Computed values

compound	space group	functional	modulus of elasticity in shear [GPa]	modulus of elasticity [GPa]
ZrTiB₄	P6/mmm	DFT-r2SCAN	251	564
Hf₄Zr₅	P6₃/mmc	DFT-PBEsol	44	115